Computed values

PBEsol ΔSCF on r2SCAN+rVV10 geometries run on (101)-oriented α-cristobalite SiO₂ with a single-silanol surface concentration of 4.9 × 10¹⁴ cm⁻², C atom (in CH3Cl3MoO; bonded to 3 H and O) of the adsorbed product of the step O-MoCl4* + MeOH → O-MoCl3(OMe)* + HCl (earlier: MoCl5 binds at O-H and loses Cl as HCl), coverage 0.61 per nm² (remark: its lab check passed, but had no case like this; the product may have lower forms) finished: C 1s BE (vs. E_vac of the adsorbate-free surface, one-point calibration to experiment) = 292.35 eV